Computed values

SrPbTi₂O₆ [P4/mmm, No. 123] (-1% (001) biaxial strain) was studied in r2SCAN+rVV10, where its strain energy equals 3.271 meV/atom and its average in-plane stress (tensile positive) equals -4.158 GPa.
Within PET-OMAD-S (machine-learned potential), In₅GaN₆ [P31m, No. 157] (under uniaxial strain of +3% in the [11̄00] direction) is found to have a strain energy of 6.338 meV/atom and a stress along the uniaxial loading direction (positive for tension) of 4.617 GPa.
HfZrS₄ [P3̄m1, No. 164] (+1.2% (0001) biaxial strain) was studied in PET-MAD-S 1.6+D3(BJ) (machine-learned potential), where its strain energy equals 3.151 meV/atom and its average in-plane stress (tensile positive) equals 1.841 GPa.
MgZn₃O₄ [Cm, No. 8] (under uniaxial strain of -1% in the [001] direction) was studied in SevenNet-l3i5 (machine-learned potential), where its strain energy equals 0.429 meV/atom and its stress along the uniaxial loading direction (positive for tension) equals -1.103 GPa.
Within PET-OMAD-S (machine-learned potential), BaSrZr₂O₆ [P4/mmm, No. 123] (+1% (001) biaxial strain) is found to have a strain energy of 3.064 meV/atom and an average in-plane stress (tensile positive) of 3.355 GPa.
Within PBE, SnSiO4 [Cmmm] (+1% uniaxial strain along [100], other dimensions held) is found to have a strain energy of 1.321 meV/atom and a stress along the uniaxial loading direction (positive for tension) of 4.643 GPa.
WMoSe2Te2 [P3m1] (-2.4% uniaxial strain along [1-100]) was studied in optB88-vdW, where its strain energy equals 6.143 meV/atom and its stress along the uniaxial loading direction (positive for tension) equals -3.352 GPa.
Within PET-OMAD-S+D3(BJ) (machine-learned potential), HfSnS2Se2 [Pm] (+2.4% biaxial strain in the (100) plane, other dimensions held) is found to have a strain energy of 11.66 meV/atom and an average in-plane stress (tensile positive) of 3.287 GPa.
ZrNbF₆ [Fm3̄m, No. 225] (-3% (001) biaxial strain) was studied in PET-OMat-S (machine-learned potential), where its strain energy equals 24.35 meV/atom and its average in-plane stress (tensile positive) equals -7.312 GPa.
Within PBE+D3(BJ), ZrPtSe₄ [P2/m, No. 10] (under +3.38% shear between [001] and [010]) is found to have a strain energy of 2.242 meV/atom and a τ of 0.969 GPa.
Within PET-MAD-S 1.6+D3(BJ) (machine-learned potential), rhombohedral barium metatitanate (+3% (0001) biaxial strain) is found to have a strain energy of 20.61 meV/atom and an average in-plane stress (tensile positive) of 7.963 GPa.
Cs2InSbBr6 [Fm-3m] (-3% biaxial strain in the (111) plane) was studied in PBEsol, where its strain energy equals 3.577 meV/atom and its average in-plane stress (tensile positive) equals -0.477 GPa.
Pt₂Si₃ [P6₃/mmc, No. 194] ((0001)-plane biaxial strain: +2.4%, cell clamped out of plane) was studied in PET-MAD-S 1.6 (machine-learned potential), where its strain energy equals 17.96 meV/atom and its average in-plane stress (tensile positive) equals 7.119 GPa.
Within PBE+D3(BJ), WMoS₃Te [P3m1, No. 156] ((0001)-plane biaxial strain: +1.6%, cell clamped out of plane) is found to have a strain energy of 7.276 meV/atom and an average in-plane stress (tensile positive) of 3.893 GPa.
zincblende zinc monosulfide [F4̄3m, No. 216] (-0.5% (111) biaxial strain) was studied in Stillinger-Weber (force field), where its strain energy equals 0.330 meV/atom and its average in-plane stress (tensile positive) equals -0.550 GPa.
titanium trisulphide [P2₁/m, No. 11] ((001)-plane biaxial strain: +1.5%, cell clamped out of plane) was studied in PET-MAD-S 1.6+D3(BJ) (machine-learned potential), where its strain energy equals 3.772 meV/atom and its average in-plane stress (tensile positive) equals 2.119 GPa.
Within WC, barium disulfide [C2/c, No. 15] (+3% (001) biaxial strain) is found to have a strain energy of 8.447 meV/atom and an average in-plane stress (tensile positive) of 1.518 GPa.
Within rev-vdW-DF2, h-boron nitride (under uniaxial strain of -2.4% in the [112̄0] direction) is found to have a strain energy of 14.09 meV/atom and a stress along the uniaxial loading direction (positive for tension) of -21.10 GPa.
Within PET-OMAD-S (machine-learned potential), Tl₂In₂IClBr₂ [P4mm, No. 99] (under uniaxial strain of -1.2% in the [110] direction) is found to have a strain energy of 0.359 meV/atom and a stress along the uniaxial loading direction (positive for tension) of -0.310 GPa.
Nb₂WMoS₈ [Cm, No. 8] (-2.4% (100) biaxial strain) was studied in PBE+D3(BJ), where its strain energy equals 18.00 meV/atom and its average in-plane stress (tensile positive) equals -6.760 GPa.
Within CHGNet 0.3.0 (machine-learned potential), cinnabar-type cadmium(II) telluride (+3% (101̄0) biaxial strain) is found to have a strain energy of 6.204 meV/atom and an average in-plane stress (tensile positive) of 1.080 GPa.
Ga₅P₂As₃ [R3m, No. 160] (under uniaxial strain of +0.75% in the [112̄0] direction) was studied in GFN1-xTB (tight binding), where its strain energy equals 0.355 meV/atom and its stress along the uniaxial loading direction (positive for tension) equals 0.647 GPa.
Within SevenNet-0 (machine-learned potential), monoclinic tungstia [P2₁/c, No. 14] (under uniaxial strain of -0.8% in the [001] direction) is found to have a strain energy of 0.566 meV/atom and a stress along the uniaxial loading direction (positive for tension) of -0.935 GPa.
Mg₅ZnO₆ [P2/m, No. 10] (under +2.25% shear between [001] and [100]) was studied in PET-OMat-S (machine-learned potential), where its strain energy equals 1.441 meV/atom and its τ equals 2.092 GPa.